rhombohedral YSc2Mg9 (R-3m, rhombohedral) by DFT-r2SCAN -> net magnetization 0.048 T, spin polarization at E_F 25 %
tetragonal Ni4Pd15Au (P4/mmm, tetragonal) by DFT-r2SCAN -> net magnetization 0.36 T, spin polarization at E_F -54 %